{"formula": "low-density a-InGaZnO4 (ρ = 4.75 g/cm³)", "case": "O atom (bonded to 1 In, 1 Ga and 1 Zn; 3.36 Å from the defect) at interstitial H (charge +1; as a hydroxyl; nearest metals Zn at 2.4 Å, In at 2.5 Å, Zn at 2.8 Å, Zn at 2.9 Å and Ga at 3.2 Å)", "xc": "HSE06 on r2SCAN geometries", "remark": "such values missed their lab check; a learned potential made the glass; includes a lasting rearrangement of the glass", "nuclear quadrupole coupling constant C_Q of ¹⁷O [MHz]": 4.98}